compound; space group; system; theory; density of states within about 0.4 eV of the Fermi level [states/eV per atom]
Ti3Ta4NbC4; P3m1; -; HSE06; 0.448
MoZn6; Fm-3m; substitutional Au on the Zn site, 1/24 substitution; r²SCAN; 0.558